DFT results

formula & space group & case & theory & remark & surface formation energy [J m⁻²] & experiment \\
\hline
orthorhombic ordered Hf0.5Ti0.5Si2 & F222 & (1 1 0) face, 6.3-Å-thick slab & r2SCAN & doubtful: it includes the strain energy of another functional's geometry & 2.20 & - \\
monoclinic GeMoSi3Ti & C2 & (1 0 0) face, 4.1-Å-thick slab & PET-OMat-S (machine-learned potential) & - & 1.54 & - \\
tetragonal Mg4OSb2 & I4/mmm & (0 0 1) face, 21.6-Å-thick slab & r2SCAN & doubtful: it includes the strain energy of another functional's geometry & 0.50 & - \\
rhombohedral Al3As4B & R3m & (11-20) face, 3.8-Å-thick slab & PET-OMAD-S (machine-learned potential) & - & 0.55 & - \\
tetragonal GeO4Zr & I-4m2 & (1 0 0) face, 5.8-Å-thick slab & PBEsol & doubtful: it includes the strain energy of another functional's geometry & 0.84 & - \\
NiSb2 & Pnnm & (010) surface, 15.9 Å film & r2SCAN & doubtful: it includes the strain energy of another functional's geometry & 0.84 & - \\
orthorhombic ClIn & Cmcm & (0 0 1) face, 13.4-Å-thick slab & PBEsol & - & 0.17 & - \\
tetragonal CoGePtSi & P4mm & (1 1 0) face, 9.3-Å-thick slab & vdW-DF-C09 & doubtful: it includes the strain energy of another functional's geometry & 1.26 & - \\
orthorhombic NbScSi2 & Pmc2_1 & (0 1 0) face, 10.4-Å-thick slab & PBE & - & 1.91 & - \\
orthorhombic Mg2O3Zn & Immm & (0 0 1) face, 9.1-Å-thick slab & PW91 & - & 2.21 & - \\
orthorhombic ordered Hf0.5Ti0.5Si & Pmn2_1 & (1 0 0) face, 7.4-Å-thick slab & PBE & - & 1.92 & - \\
ZnTe & P6422 & (10-10) surface, 9.9 Å film & PBEsol & - & 0.35 & ZnTe (F-43m): surface energy = 0.56 J/m² ((110) face, fracture energy, fracture experiments) \\
NiAl & C2/m & (100) surface, 21.4 Å film & vdW-DF-C09 & doubtful: it includes the strain energy of another functional's geometry & 2.45 & - \\
fluorite CdF2 & - & (1 1 1) face, 6.2-Å-thick slab & PBEsol & - & 0.39 & - \\
hexagonal FeGe & P6/mmm & (10-10) face, 15.8-Å-thick slab & PBE & - & 1.33 & - \\
trigonal Al3NbTi2 & P-3m1 & (10-10) face, 15.6-Å-thick slab & PBEsol & - & 2.07 & - \\
WC-type NNb & - & (11-20) face, 7.3-Å-thick slab & PBE & doubtful: it includes the strain energy of another functional's geometry & 2.96 & - \\
tetragonal WSi2 & I4/mmm & (110) surface, 11.4 Å film & LDA & doubtful: it includes the strain energy of another functional's geometry & 2.61 & - \\
tetragonal GaLi2PTe & P4/mmm & (1 1 0) face, 5.0-Å-thick slab & PBEsol & - & 0.39 & - \\
orthorhombic AlB4Mg & Immm & (1 0 0) face, 6.1-Å-thick slab & PET-OMat-S (machine-learned potential) & - & 2.38 & - \\
orthorhombic IrO5W & Amm2 & (1 1 0) face, 4.1-Å-thick slab & PBE & - & 0.77 & - \\
rhombohedral AlB2Ga2P5 & R3m & (11-20) face, 3.6-Å-thick slab & PET-OMat-S (machine-learned potential) & - & 0.42 & - \\
orthorhombic HfPtSi & Pnma & (0 0 1) face, 15.1-Å-thick slab & PET-OMAD-S (machine-learned potential) & - & 2.40 & - \\
tetragonal GeMoSi & I4mm & (1 1 0) face, 11.6-Å-thick slab & r2SCAN & doubtful: it includes the strain energy of another functional's geometry & 2.05 & - \\